Simulation summary

crystal & case & theory & calculated gap of the thin slab with its surface states (before the step) [eV] & highest occupied level of the slab (before the step, relative to vacuum) [eV] & lowest unoccupied level of the slab (before the step, relative to vacuum) [eV] & calculated gap of the thin slab with its surface states (at the transition state) [eV] & calculated gap of the thin slab with its surface states (with the products adsorbed) [eV] \\
\hline
α-cristobalite SiO$_2$(101) surface with 4.9 single silanols/nm² & etch step (*O)3SnF + HCl(g) → (*O)2SnClF···*OH (HCl adding across the Sn-O back bond; Sn in place of the reacting Si atom), periodic slab with a lateral area of 1.63 nm² & HSE06-D3(BJ)//r2SCAN+rVV10 & 6.20 & -9.18 & -2.97 & 5.74 & 5.82 \\